Simulation summary

Calculations on V3O8H (P21/m) with r2SCAN+rVV10 shifted to the HSE06 gap yield a refractive index n (λ → ∞) of 2.27, an optical permittivity ε_opt of 5.13, a refractive index at 589 nm of 2.37, a birefringence in the long-wavelength limit of 0.204, a birefringence at a wavelength of 589 nm of 0.241 and a ν_d of 15.